1. orthorhombic tungsten molybdenum carbide WMoC (P21212), (010) slab, slab thickness = 10.5 Å: PET-OMat-S (machine-learned potential) specific surface energy 2.96 J/m2
2. BaSrBiCl (P4/mmm), (110) surface, 9.9 Å film: r2SCAN specific surface energy 0.26 J/m2
3. monoclinic InGa3P2As2 (Cm), (010) slab, slab thickness = 8.0 Å: PBEsol electron affinity χ 4.07 eV
4. orthorhombic tantalum niobium nitride Ta2NbN3 (Amm2), (010) slab, slab thickness = 7.3 Å: PBEsol density of states N(E) averaged over approximately EF ± 0.2 eV 0.541 states/eV per atom
5. hexagonal WMoSe2Te2 (P-6m2), Ta atom occupying a W lattice site, site fraction 1/4: LDA (remark: doubtful: it includes the strain energy of another functional's geometry) substitution energy -0.98 eV
6. monoclinic palladium platinum telluride PdPtTe4 (C2/m): PBE E_form -0.36 eV atom⁻¹
7. 2H-stannic sulfide (P-3m1), two-dimensional structure, 2 ML: PET-MAD-S 1.6+D3(BJ) (machine-learned potential) cleavage energy 0.31 J/m2
8. PbSeO3 (P21/m), sheet, 2 layers: LDA electron affinity χ 3.03 eV
9. rhombohedral Ga3Al2NP4 (R3m): PBEsol lattice parameter a 3.735 Å, c-axis lattice parameter 45.57 Å, D_calc 3.628 g/cm^3, average nearest-neighbor distance 2.221 Å, separation of the closest pair of atoms 1.884 Å
10. triclinic CdIn2Se3S (P1): rSCAN (remark: doubtful: it includes the strain energy of another functional's geometry) E_form -0.73 eV atom⁻¹
11. orthorhombic In2AlGaP2As2 (Fmm2), Sn atom occupying an Al lattice site, site fraction 1/4: PBEsol (remark: doubtful) substitution energy 1.51 eV
12. TiPdAlAs (Pmn21): PET-OMat-S (machine-learned potential) volume per atom 17.2 Å³ per atom
13. rhombohedral HgCdSTe (R3m), (11-20) slab, slab thickness = 8.9 Å: PBE+D4 (remark: doubtful: it includes the strain energy of another functional's geometry) specific surface energy 0.29 J/m2
14. rock-salt hafnium(IV) carbide: PBEsol density of states N(E) averaged over approximately EF ± 0.2 eV 0.146 states/eV per atom
15. rhombohedral aluminum(III) oxide (Al2O3) (R-3), (11-20) slab, slab thickness = 4.8 Å: HSE06@PBE theoretical minimum direct energy gap 5.254 eV; vs experiment: bulk Al2O3 (α (sapphire), R-3c): band gap = 8.8 eV
16. triclinic hafnium tungsten oxide HfWO4 (P-1), (100) slab, slab thickness = 15.0 Å: r2SCAN (remark: doubtful: it includes the strain energy of another functional's geometry) specific surface energy 1.97 J/m2
17. trigonal ordered InP0.5As0.5 (P3m1), (11-20) slab, slab thickness = 4.2 Å: MACE-MPA-0 (machine-learned potential) specific surface energy 0.41 J/m2
18. monoclinic ordered Ta0.5Nb0.5Ru (P2/m), (100) slab, slab thickness = 13.5 Å: rev-vdW-DF2 (remark: doubtful: it includes the strain energy of another functional's geometry) specific surface energy 2.50 J/m2
19. E-phase TiNiSi, (100) slab, slab thickness = 9.2 Å: PBE workfunction 4.70 eV
20. YPtBi (F-43m), neutral B interstitial, 24-atom cell: r2SCAN maximum host-atom displacement 0.074 Å
21. CsCl-type nickel monoaluminide: PBE density of states N(E) averaged over approximately EF ± 0.2 eV 0.412 states/eV per atom, Fermi velocity averaged over the Fermi surface 7.378 10⁵ m/s
22. monoclinic ordered W0.75Mo0.25N (Cm), neutral N vacancy (next to 6 W), 24 atoms per supercell: PBE mean outward relaxation of the nearest neighbours around the defect -0.027 Å, maximum host-atom displacement 0.043 Å
23. rhombohedral ordered Ge2.5Si0.5N4 (R-3m), neutral N vacancy (next to 4 Ge), 28 atoms per supercell: PBE mean outward relaxation of the nearest neighbours around the defect -0.024 Å, maximum host-atom displacement 0.160 Å
24. hexagonal tantalum(IV) selenide (TaSe2) (P63/mmc), two-dimensional structure, 2 ML: r2SCAN density of states N(E) averaged over approximately EF ± 0.2 eV 0.770 states/eV per atom